- orthorhombic TlAlNP (space group Pmc2$_{1}$): PBEsol+D3(BJ) theoretical energy gap 0.00 eV
- tetragonal Ba$_{2}$SrWO$_{6}$ (space group I4/m): DFT-HSE06 theoretical energy gap 4.36 eV
- PbSb2O6-type CaSb2O6 (space group P-31m), -4.5% biaxial strain in the (0001) plane, other dimensions held: HSE06@PBE theoretical energy gap 5.60 eV [measured: unstrained CaSb2O6 (layered structure, P-31m): band gap = 3.6 eV]
- rhombohedral CaSnSe$_{2}$ (space group R$\bar{3}$m), using the SrSnSe$_{2}$ cell parameters: DFT-HSE06 theoretical energy gap 1.53 eV
- triclinic CuAgZnSiSTe$_{3}$ (space group P1), under biaxial strain of +1.6% in the (001) plane: PBEsol0 theoretical energy gap 1.62 eV
- Au1 N1 Ti3 (space group Pm$\bar{3}$m), under biaxial strain of +3% in the (001) plane: HISS theoretical energy gap 0.00 eV
- trigonal FePd$_{2}$Al$_{3}$ (space group P$\bar{3}$m1): DFT-HSE06 (remark: not the ground state) theoretical energy gap 0.00 eV
- rhombohedral Lu$_{2}$InBiO$_{6}$ (space group R3): DSH theoretical energy gap 4.34 eV
- HfVW (space group P4/nmm): vdW-DF2 theoretical energy gap 0.00 eV
- orthorhombic HfNbV$_{2}$C$_{4}$ (space group Pmm2), using the HfNbTi$_{2}$C$_{4}$ cell parameters: DFT-HSE06 theoretical energy gap 0.00 eV
- orthorhombic SrLaAuSTe$_{2}$ (space group Cmcm), +1.6% (001) biaxial strain, out-of-plane dimension fixed: HISS theoretical energy gap 1.71 eV
- cubic Cu$_{7}$Te (space group Fm$\bar{3}$m), using the Pd$_{7}$Te cell parameters: HSE12 theoretical energy gap 0.00 eV
- tetragonal CdHgZn$_{2}$S$_{4}$ (space group I$\bar{4}$2m), using the MgHgZn$_{2}$S$_{4}$ cell parameters: DD-r2SCANH theoretical energy gap 2.48 eV
- zinc-blende mercury telluride, +3% uniaxial deformation along [111]: MN15 theoretical energy gap 0.91 eV [measured: unstrained HgTe (F-43m): band gap = 0.0 eV (300 K)]
- rhombohedral Sc$_{4}$Au$_{3}$In (space group R$\bar{3}$m): DFT-HSE06 theoretical energy gap 0.00 eV
- orthorhombic YSc$_{2}$GaN$_{4}$ (space group Pmm2), using the YIn$_{2}$GaN$_{4}$ cell parameters: DD-PBE0 theoretical energy gap 3.58 eV
- CaF2-type cobalt disilicide, +6.75% shear, axes [110] and [001]: DFT-HSE06 theoretical energy gap 0.00 eV
- cubic LaCu$_{4}$In (space group F$\bar{4}$3m), under biaxial strain of +1% in the (001) plane: DFT-HSE06 theoretical energy gap 0.25 eV
- orthorhombic VCrB$_{2}$ (space group Amm2), at 2.5 gigapascals: r2SCAN+rVV10 theoretical energy gap 0.00 eV
- rhombohedral CdGaAsS (space group R3m): DFT-r2SCAN theoretical energy gap 0.98 eV
- tetragonal Cs$_{2}$GaF$_{5}$ (space group P4/mmm): PBEsol+D3(BJ) theoretical energy gap 5.56 eV
- monoclinic In$_{3}$PAsSb (space group Cm): DFT-HSE06 theoretical energy gap 0.39 eV
- Rb2ZnGeTe4 (space group I-42m): PBE0 theoretical energy gap 2.05 eV
- orthorhombic BaCu$_{2}$HfTe$_{4}$ (space group I222): DFT-HSE06 theoretical energy gap 1.89 eV